Sb2Se3 in P2_1/m, monoclinic, P_Se center (site 3 of 3), 1 in 24 by r2SCAN => theoretical gap between the highest occupied and lowest unoccupied levels 0.000 eV
As2MoNb11P14Ta4 in Imm2, orthorhombic by r2SCAN => theoretical gap between the highest occupied and lowest unoccupied levels 0.000 eV
AgCN4H4 in P-1, triclinic, neutral N on the Ag site, 40-atom cell by B3PW91 => theoretical gap between the highest occupied and lowest unoccupied levels 1.986 eV, total spin magnetic moment of the cell 2 μ_B
platinum selenide (PtSe) in P4_2/m, tetragonal, Se_Pt^0 center (site 1 of 3), 32-atom cell by GFN1-xTB (tight binding) => theoretical gap between the highest occupied and lowest unoccupied levels 0.000 eV